Simulation summary

crystal, space group, theory, result
F₈H₂IrK₂, P2₁/c, r2SCAN meta-GGA, electron effective mass me* along the a direction 25 mₑ
Na2SrBr4, Imma, r2SCAN+rVV10, b-axis electron effective mass 0.36 mₑ; effective electron mass in the c direction 0.38 mₑ; electron effective mass me* along the a direction 0.38 mₑ
Ba₃SSe₂, Immm, r2SCAN+rVV10, b-axis electron effective mass 0.41 mₑ; electron effective mass me* along the a direction 0.44 mₑ; effective electron mass in the c direction 0.44 mₑ
BaF₆MgRb₂, P2₁/c, r2SCAN meta-GGA, electron effective mass along a direction 13° from [100] 0.51 mₑ; electron effective mass perpendicular to that direction 0.49 mₑ
As₂BaCs₂O₆, C2/m, r2SCAN meta-GGA, electron effective mass along a direction 9° from the reciprocal axis c* 0.71 mₑ; b-axis electron effective mass 0.96 mₑ; electron effective mass along a direction 9° from [100] 1.2 mₑ
C₁₄H₁₉BO₄, P2₁, r2SCAN+rVV10, b-axis electron effective mass 2.2 mₑ
In₂MnS₃Se, P1, r2SCAN+rVV10, me* at 11° from [01−1] 0.26 mₑ; electron effective mass along a direction 17° from [100] 0.29 mₑ; electron effective mass along a direction 22° from the reciprocal axis c* 0.32 mₑ
Co3V(PO4)4, Pm, r2SCAN+U, b-axis electron effective mass 4.1 mₑ; electron effective mass along a direction 9° from [100] 20 mₑ
Ca3MoN4, Pnma, r2SCAN meta-GGA, effective electron mass in the c direction 0.46 mₑ; electron effective mass me* along the a direction 1.2 mₑ; b-axis electron effective mass 2.7 mₑ
AlK₃O₃, C2/m, r2SCAN meta-GGA, me* at 15° from [101] 0.45 mₑ; b-axis electron effective mass 0.47 mₑ; me* at 11° from [10−1] 0.49 mₑ
Br₆CaCdSr, P-31c, r2SCAN+rVV10, electron mass m* in the basal (ab) plane 0.48 mₑ; effective electron mass in the c direction 0.55 mₑ
La₂O₆PuRb₃, C2/m, r2SCAN meta-GGA, me* at 5° from [101] 0.81 mₑ; b-axis electron effective mass 0.87 mₑ; me* at 10° from [10−1] 0.98 mₑ
Cr4WF12, I4/mmm, r2SCAN+U, electron mass m* in the basal (ab) plane 1.2 mₑ; effective electron mass in the c direction 2.3 mₑ
Rb2ZrMo3O12, C2/c, r2SCAN meta-GGA, effective electron mass in the c direction 0.95 mₑ; b-axis electron effective mass 2.8 mₑ
ferroelectric NNaO₂, -, r2SCAN meta-GGA, electron effective mass me* along the a direction 2.0 mₑ; b-axis electron effective mass 3.7 mₑ; effective electron mass in the c direction 6.1 mₑ
AgCl₈Pu₂Rb, P2/m, r2SCAN+rVV10, b-axis electron effective mass 32 mₑ; electron effective mass me* along the a direction 36 mₑ